Crystal & Case & Method & Remark & Result \\
\hline
amorphous phase of In-Ga-Zn-O with 4:1:1 cation stoichiometry & O atom (of those within 4 Å) whose 1s level changes most at an O vacancy (charge 0) & r2SCAN with a full core hole & such values missed their lab check; a learned potential made the glass; some sites may ionize in a larger cell; some sites aren't minima in HSE06; some sites include a lasting rearrangement of the glass & 1-standard-deviation spread in the center of gravity of the O K-edge absorption spectrum over 25 sites 0.27 eV; site-averaged O K-edge NEXAFS centroid for the 4 atoms with a first coordination shell of 2 In and 1 Ga (528–548 eV window, 1 eV broadening, calibrated to the experimental peak position of ZnO) 538.39 eV; site-averaged O K-edge NEXAFS centroid for the 3 atoms with a first coordination shell of 2 In and 1 Zn (528–548 eV window, 1 eV broadening, calibrated to the experimental peak position of ZnO) 538.40 eV; centre of gravity of the oxygen K-edge absorption spectrum over 528–548 eV, with 1 eV broadening and calibration to the measured peak of ZnO, averaged across the 3 sites with 3 In as bonded neighbours 538.29 eV; site-averaged O K-edge NEXAFS centroid for the 3 atoms with a first coordination shell of 3 In and 1 Zn (528–548 eV window, 1 eV broadening, calibrated to the experimental peak position of ZnO) 538.33 eV; centre of gravity of the oxygen K-edge absorption spectrum over 528–548 eV, with 1 eV broadening and calibration to the measured peak of ZnO, averaged across the 6 sites with 4 In as bonded neighbours 538.10 eV \\
amorphous phase of In-Ga-Zn-O with 1:3:6 cation stoichiometry & O atom (of those within 4 Å) whose 1s level changes most at an O vacancy (charge 0) & LAK with a full core hole on r2SCAN geometries & such values missed their lab check; a learned potential made the glass; some sites may ionize in a larger cell; some sites include a lasting rearrangement of the glass & 1-standard-deviation spread in the center of gravity of the O K-edge absorption spectrum over 33 sites 0.22 eV; site-averaged O K-edge NEXAFS centroid for the 3 atoms with a first coordination shell of 1 Ga and 2 Zn (528–548 eV window, 1 eV broadening, calibrated to the experimental peak position of ZnO) 538.56 eV; site-averaged O K-edge NEXAFS centroid for the 9 atoms with a first coordination shell of 1 Ga and 3 Zn (528–548 eV window, 1 eV broadening, calibrated to the experimental peak position of ZnO) 538.70 eV; centre of gravity of the oxygen K-edge absorption spectrum over 528–548 eV, with 1 eV broadening and calibration to the measured peak of ZnO, averaged across the 5 sites with 1 In, 1 Ga and 2 Zn as bonded neighbours 538.58 eV; site-averaged O K-edge NEXAFS centroid for the 3 atoms with a first coordination shell of 1 In and 3 Zn (528–548 eV window, 1 eV broadening, calibrated to the experimental peak position of ZnO) 538.40 eV \\